Calculated properties

compound, space group, case, theory, remark, result
Pt2VS4Te2, No. 2, "neutral Pt vacancy, 36-atom cell, from the pure elements", SevenNet-0 (machine-learned potential), doubtful: it includes the strain energy of another functional's geometry, E_form 2.33 eV
SnInCu(101) slab, No. 131, 7.3 Å film, DFT (PBEsol), -, computed band gap 0.00 eV
K2LaO6At, Fm-3m, "I substituting for At, 1 in 4", HSE12, -, computed energy of the lowest unoccupied state relative to the highest occupied state 2.817 eV
AlInCu2Te4, No. 82, -, r²SCAN+D4, -, E_form -0.37 eV atom⁻¹
InAl2C, P63/mmc, "Pb substituting for In, 1 in 8", hybrid DFT (HSE06), -, mean density of states in a window of roughly ±0.4 eV centred on EF 0.136 states/eV per atom
Pd8NbTi2, No. 12, -, DFT (PBEsol), without LO-TO splitting, highest phonon wavenumber at q = 0 (without LO–TO splitting) 257 cm-1
Ir3Cu2, R-3m, -, DFT (PBEsol), -, mean density of states in a window of roughly ±0.4 eV centred on EF 0.880 states/eV per atom
Sn2Ge3S2Se3, No. 8, "neutral S vacancy (5-fold site), 50-atom cell, from the pure elements", DFT (r2SCAN), doubtful: it includes the strain energy of another functional's geometry, E_form 1.79 eV
Co4MoNb, No. 166, "neutral Co vacancy (site 1 of 3), 36-atom cell, from the pure elements", hybrid DFT (HSE06), doubtful: it includes the strain energy of another functional's geometry, E_form 1.53 eV
Sn5Si2Ge7, No. 160, "neutral Sn vacancy (site 5 of 5), 42-atom cell, from the pure elements", GAM, doubtful: it includes the strain energy of another functional's geometry, E_form -1.01 eV
TaCs2F2Br4, No. 12, "neutral F vacancy, 36-atom cell, from the pure elements", DFT (PBEsol), -, E_form 5.82 eV
MoW3Ge2Si6, No. 12, -, DFT (PBEsol), -, mean density of states in a window of roughly ±0.4 eV centred on EF 0.156 states/eV per atom
Ga6InAs7, No. 160, "neutral Ga vacancy (site 4 of 6), 42-atom cell", TASK, "doubtful: the moment doesn't fit the electron count, so bands are partly filled on this k-mesh", total magnetization of the cell 1.482 μ_B; highest spin magnetic moment among all atomic sites 0.167 μ_B
β-yttrium disilicate, No. 12, "Ge at the O position (site 1 of 3), 1 in 21", hybrid DFT (HSE06), -, computed widest gap in the density of states around EF 3.176 eV; computed energy of the lowest unoccupied state relative to the highest occupied state 2.214 eV
Ru5Pt7, Cm, "neutral Pt vacancy (site 1 of 7), 36-atom cell", DFT (r2SCAN), -, mean density of states in a window of roughly ±0.4 eV centred on EF 0.983 states/eV per atom
Y2MnAsO8, I-4m2, -, DFT (PBEsol), -, total magnetic moment per atom 0.17 μ_B/atom